ordered ZnSe0.5Te0.5 [No. 156]
functional: PBE+D3(BJ)
formation energy per atom: -0.49 eV/atom

C (carbon), 2D form, two monolayers in the same orientation, carbon above carbon
functional: WC
remark: doubtful
work function φ: 4.34 eV

InGaS2, sheet, two layers, parallel, S over S
functional: PBE+D3(BJ)
binding energy per unit area between the two layers: 0.187 J/m2

hcp Ir [P63/mmc]
functional: DFT (PBE)
average DOS within approximately ±0.4 eV of the Fermi level: 1.237 states/eV per atom

Cu2ScGaO4 [P-6m2], 2 + 2 superlattice
functional: DFT (PBEsol)
cell volume per atom: 11.7 Å³/atom

NaLiZn3Te4 [No. 215], 1/1 superlattice
functional: DFT (LDA)
electron band mass: 0.10 m_0

cubic perovskite cesium cadmium fluoride
functional: DFT (PBEsol)
cell volume per atom: 17.9 Å³/atom

AuAgIn2 [No. 51]
functional: PBE+D3(BJ)
computed band-gap energy: 0.00 eV

Cd3ZnTeSSe2 [No. 6], 2/2 superlattice
functional: DFT (PBE)
remark: doubtful: the cells may differ in a second way, such as a distortion that only some of them made, so their differences needn't come from the stated change
electron band mass: 0.08 m_0

WNbMo2 [Fm-3m]
functional: DFT (r2SCAN)
average DOS within approximately ±0.4 eV of the Fermi level: 0.465 states/eV per atom

PdBr2 [C2/c]
functional: DFT (PBE)
remark: doubtful: it includes the strain energy of another functional's geometry
formation energy per atom: -0.39 eV/atom
lab value: PdBr2 (P21/c): formation enthalpy = -104.2 kJ/mol (298 K)

NbWSSe3 [No. 25]
functional: DFT (PBE)
remark: doubtful: it includes the strain energy of another functional's geometry
formation energy per atom: -0.75 eV/atom